{"compound": "La2Co2Te", "space_group": "P63/mmc", "system": "(10-12) surface", "method": "r2SCAN", "work function [eV]": 3.09}
{"compound": "TiNb5C4", "space_group": "C2/m", "method": "r2SCAN", "volume [Å³/atom]": 13.0}
{"compound": "Ba2SrO3", "space_group": "Immm", "system": "(103) face", "method": "r2SCAN", "ionization potential [eV]": 3.21}
{"compound": "In7GaSi8O28", "space_group": "C2", "system": "(100) face", "method": "r2SCAN", "surface energy [J/m2]": 1.04}
{"compound": "In4As3P", "space_group": "Pmm2", "system": "Cd at the In position", "method": "a hydrogen-like model (on r2SCAN+rVV10's band mass)", "remark": "a hydrogen-like estimate", "defect's acceptor level, above the valence-band top [eV]": 0.02, "defect's deepest level, from the nearer band edge [eV]": 0.02}
{"compound": "AgBiS", "space_group": "Pnma", "method": "r2SCAN+rVV10", "formation energy [eV/atom]": -0.08}
{"compound": "Er2RuZn3", "space_group": "R-3m", "method": "r2SCAN", "formation energy [eV/atom]": -0.46}
{"compound": "Pr2MnN3", "space_group": "Immm", "method": "r2SCAN+rVV10", "bulk modulus [GPa]": 161}
{"compound": "TiTaSb", "space_group": "I4/mmm", "method": "LDA", "formation energy [eV/atom]": -0.37}
{"compound": "Sr3Nb2O8", "space_group": "R-3m", "system": "gap: G0W0, wavelength: 589, thickness: 500", "method": "r2SCAN with independent particles and G0W0's gap, where absorption reaches 1 per μm", "remark": "0.34 eV above the gap", "photon energy at which absorption reaches 1 per μm [eV]": 6.81}
{"compound": "La3Pt8Ga3", "space_group": "C2/m", "system": "(001) surface", "method": "r2SCAN+rVV10", "surface energy [J/m2]": 1.42}
{"compound": "Ca2MoO5", "space_group": "C2", "method": "HSE06", "calculated band gap [eV]": 4.55}